DFT results

With PBE0-D3(BJ), we obtain for the gas-phase reaction Ir(acac)3 → Ir(acac)2(CH3) + CH3C(O)CHCO (acac: acetylacetonate) (remark: a bond opens before this saddle, over an unknown barrier) a TS imaginary mode frequency (absolute value) of 350 1/cm, a C–C distance at the transition state (breaking bond) of 1.753 Å, a TS Ir···O distance (bond cleavage) of 2.175 Å and an Ir···C distance in the TS geometry (bond making) of 2.249 Å.